With r2SCAN with spin–orbit coupling, we obtain for Ni$_{2}$CoSb in P4/mmm a magnetocrystalline anisotropy energy per unit volume of 0.53 MJ/m³, a magnetocrystalline energy of 0.17 meV per magnetic atom, an anisotropy field of 2.9 T, a hardness parameter κ of 1.81 and a theoretical (BH)_max of 40 kJ/m³.
Calculations on Ni$_{9}$Zn$_{2}$Ga in P4/mmm with r2SCAN with spin–orbit coupling yield a magnetocrystalline anisotropy energy per unit volume of -0.081 MJ/m³ and a magnetocrystalline energy of -0.0074 meV per magnetic atom.
With r2SCAN with spin–orbit coupling, we obtain for Ca$_{2}$MnPd$_{3}$Ge$_{4}$ in P$\bar{4}$m2 a magnetocrystalline anisotropy energy per unit volume of 0.084 MJ/m³ and a magnetocrystalline energy of 0.099 meV per magnetic atom.
With r2SCAN with spin–orbit coupling, we obtain for Fe3Co2Rh2 in R-3m a magnetocrystalline anisotropy energy per unit volume of -0.25 MJ/m³ and a magnetocrystalline energy of -0.027 meV per magnetic atom.
With r2SCAN with spin–orbit coupling, we obtain for MnPt$_{4}$Al$_{3}$ in R$\bar{3}$m a magnetocrystalline anisotropy energy per unit volume of -0.52 MJ/m³ and a magnetocrystalline energy of -0.38 meV per magnetic atom.
With r2SCAN with spin–orbit coupling, we obtain for Zr$_{2}$Mo$_{3}$Co in R$\bar{3}$m a magnetocrystalline anisotropy energy per unit volume of 0.19 MJ/m³.
With r2SCAN with spin–orbit coupling, we obtain for SrVO(PO4) in C2/c a magnetocrystalline anisotropy energy per unit volume of 0.048 MJ/m³ and a magnetocrystalline energy of 0.029 meV per magnetic atom.
With r2SCAN with spin–orbit coupling, we obtain for V$_{2}$Fe$_{2}$Au in P4/mbm a magnetocrystalline anisotropy energy per unit volume of -2.03 MJ/m³ and a magnetocrystalline energy of -0.22 meV per magnetic atom.
Calculations on V$_{6}$ZnAl in Amm2 with r2SCAN with spin–orbit coupling yield a magnetocrystalline anisotropy energy per unit volume of 0.030 MJ/m³ and a magnetocrystalline energy of 0.0052 meV per magnetic atom.
With r2SCAN with spin–orbit coupling, we obtain for Rh$_{2}$CrSn in P4/mmm a magnetocrystalline anisotropy energy per unit volume of -0.18 MJ/m³ and a magnetocrystalline energy of -0.069 meV per magnetic atom.
Calculations on Sc$_{2}$CrAl$_{3}$ in P6$_{3}$/mmc with r2SCAN with spin–orbit coupling yield a magnetocrystalline anisotropy energy per unit volume of 0.050 MJ/m³, a magnetocrystalline energy of 0.033 meV per magnetic atom, an anisotropy field of 0.36 T, a hardness parameter κ of 0.72 and a theoretical (BH)_max of 24 kJ/m³.
With r2SCAN with spin–orbit coupling, we obtain for BaNiSe$_{2}$ in P4/nmm a magnetocrystalline anisotropy energy per unit volume of 0.12 MJ/m³ and a magnetocrystalline energy of 0.076 meV per magnetic atom.
Calculations on Fe$_{2}$CoGaC in C2/m with r2SCAN with spin–orbit coupling yield a magnetocrystalline anisotropy energy per unit volume of 0.83 MJ/m³ and a magnetocrystalline energy of 0.095 meV per magnetic atom.
Calculations on TiFeIr$_{2}$ in P4/mmm with r2SCAN with spin–orbit coupling yield a magnetocrystalline anisotropy energy per unit volume of 7.81 MJ/m³ and a magnetocrystalline energy of 2.7 meV per magnetic atom.
Calculations on Nb$_{3}$Cr$_{2}$Ru in P4/mmm with r2SCAN with spin–orbit coupling yield a magnetocrystalline anisotropy energy per unit volume of 0.092 MJ/m³ and a magnetocrystalline energy of 0.026 meV per magnetic atom.
With r2SCAN with spin–orbit coupling, we obtain for Sc$_{2}$TiNi$_{9}$ in P4/mmm a magnetocrystalline anisotropy energy per unit volume of 0.0053 MJ/m³ and a magnetocrystalline energy of 0.0005 meV per magnetic atom.